[HSE06] N vacancy near the interface of Al₀.₂₅Ga₀.₇₅N strained in-plane to the GaN(0001) lattice, 1.0 Å into the Al0.25Ga0.75N from interface 1, the Ga face, (0001), of GaN against Al0.25Ga0.75N, at a site bonded to 4 Ga (remark: one site in one model; shallow levels aren't counted): charge state with minimum formation energy at the GaN VBM = 3 e, favored charge state under n-type-limit conditions, E_F = E_C of GaN = -1 e
[r²SCAN] wurtzite gallium mononitride (space group No. 186), point defect Cr_Ga: Cr site-projected magnetic moment inside the PAW augmentation sphere, defect charge 0 = 2.52 Bohr magnetons
[RPBE//rev-vdW-DF2] MoO₂Br₂* + AlH₂* → AlH₂Br* + MoO₂Br* on Mo(110) (remark: only an estimate, as no saddle converged): E_a relative to separately adsorbed reactants = 0.82 eV
[RPBE//r2SCAN+rVV10] uncovered (0001) surface of beta-phase Si₃N₄, etch step CF3I(g) → CF2 (on 1 N) + F (on 1 Si) + I (on 1 Si) (CF3I breaking its C-I bond), 1.50 nm² cell (remark: not checked against measurements; the surface is metastable, as it has a lower form): E(TS) − E(adsorbed reactants) = 1.52 eV, barrier height relative to the separated reactants = 1.10 eV, backward barrier = 4.62 eV
[HSE06] F dopant at the O site of amorphous In-Ga-O with cation ratio In:Ga = 3:1, mean over 4 sites with 2 In + 1 Ga around the defect's anion, Fermi level at the conduction band minimum, against ½F2 and ½O2 (remark: a learned potential made the glass; not checked against measurements; some sites trap no further electrons; some of its traps are shallow in r2SCAN, and may ionise in a larger cell): formation energy in charge state -1 = 1.84 eV
[rev-vdW-DF2] solid Zn(phen)(acac)2, molecular crystal, space group Pbcn, 4 formula units per primitive cell (remark: this method missed its lab check on differences between like compounds; this functional's sublimation energies depend on the pseudopotentials): static sublimation energy without vibrational contributions = 193.8 kJ/mol, enthalpy of sublimation at 298 K, estimated as the static sublimation energy minus 2RT = 188.8 kJ/mol, intermolecular cohesive energy (molecules fixed in their crystal conformation) = 210.1 kJ/mol, monomer relaxation energy E(optimized) − E(crystal geometry) = -16.3 kJ/mol
[r2SCAN+rVV10] OH-covered a-SiO₂ with 4.1 OH nm⁻², reaction O-H* + O-ZnMe* → (O)2Zn* + CH4 (later ligand exchange; following O-H* + ZnMe2 → O-ZnMe* + CH4; the grafted Zn is bonded to one O of the surface), 1.45 nm² cell (remark: one patch of a glass that a learned potential made): q_Bader of the reacting O atom at the TS = -1.48 e, q_Bader of the reacting H atom at the TS = 0.44 e, q_Bader of the reacting Zn atom at the TS = 1.27 e, q_Bader of the reacting C atom at the TS = -0.48 e
[PBEsol] Ru vacancy on Ru/Si-terminated Pnma Ru2Si(100), ideal cut, lowest-energy termination (remark: not checked against measurements; a lower form of the defect may exist; may depend on the cell's size; this ideal face wouldn't be stable in equilibrium): effective formation energy (stoichiometric bulk reference, 300 °C) = -0.51 eV